SrCa2AlO4F(111) (I4/mcm) / DFT (r2SCAN) / surface energy 1.3 J m⁻²
SbSF (Pna21) / r2SCAN+rVV10 / ΔE_f -1.2 eV per atom
AgMgBeAlTe4 (P3m1) / HSE06 with spin-orbit coupling where it matters, at 300 K / HSE06 hole DOS mass 0.75 m_e
HfZrAl19B42 (Pm) / DFT (r2SCAN) / ΔE_f -0.1 eV per atom
K6Tl3Hg10VS20 (C2) / r2SCAN+rVV10 / calculated bandgap energy 0.8 eV
K5Li3Ba4Mg4H24 (R3m) / DFT (r2SCAN) / calculated bandgap energy 3.0 eV
Na3B3C20 (Pm-3n) / DFT (r2SCAN) / ΔE_f 0.3 eV per atom
PaV44 (I4/mmm) / DFT (r2SCAN) / density ρ 6.78 g cm⁻³ / E_hull (compound itself excluded from the hull) -2 meV atom⁻¹ / E_coh 4.68 eV per atom / density of states at the Fermi energy 1.50 per eV per atom
Ba2Nd2Cd2H (I-4) / DFT (PBEsol) / atomic volume 31 Å³/atom
Sr2Ir5Ga2 (R-3m) / RPBE (remark: −0.86 eV and −0.61 eV on other faces) / ΔE_N (RPBE) -1.24 eV
SiPSe (P21) / r2SCAN+rVV10 / B_0 27 GPa
NaBi2Te4 (R-3m) / r2SCAN+rVV10 / atomic volume 33 Å³/atom